First-principles data

| Formula | Functional | Remark | Result |
|---|---|---|---|
| Ti3Al(20-21)/hexagonal CdSe(10-10) | r2SCAN+rVV10 | this method failed a lab check: work of separation | work of separation 1.79 J/m² |
| Fm-3m Cs2TeBr6(111) on R-3m Bi2Te2Se(0001) | r2SCAN+rVV10 | - | work of separation 0.22 J/m²; shortest distance across 3.77 Å; interface dipole -0.19 eV |